Calculations on Mg3RuRh2In3 [P-62m] with r²SCAN yield a per-atom electron population of the occupied In(5p) states of 2.4 and an E_F-referenced center of mass of the occupied In 5p partial DOS of -3.20 eV.
With r²SCAN, we obtain for SrPd [P63/mmc] a per-atom electron population of the occupied Pd(4d) states of 9.7 and an E_F-referenced center of mass of the occupied Pd 4d partial DOS of -2.75 eV.
Calculations on Ca8Sb5Te [I-4] with r²SCAN+rVV10 yield a per-atom electron population of the occupied Sb(5s) states of 1.8, an E_F-referenced center of mass of the occupied Sb 5s partial DOS of -8.21 eV, a per-atom electron population of the occupied Sb(5p) states of 4.9, an E_F-referenced center of mass of the occupied Sb 5p partial DOS of -1.26 eV, a per-atom electron population of the occupied Te(5s) states of 1.9 and an E_F-referenced center of mass of the occupied Te 5s partial DOS of -11.04 eV.
Calculations on TiIr2Zn [Fm-3m] with r²SCAN yield a per-atom electron population of the occupied Ti(3d) states of 2.9, an E_F-referenced center of mass of the occupied Ti 3d partial DOS of -3.49 eV, a per-atom electron population of the occupied Ir(5d) states of 8.1, an E_F-referenced center of mass of the occupied Ir 5d partial DOS of -3.70 eV, a per-atom electron population of the occupied Zn(3d) states of 10 and an E_F-referenced center of mass of the occupied Zn 3d partial DOS of -7.74 eV.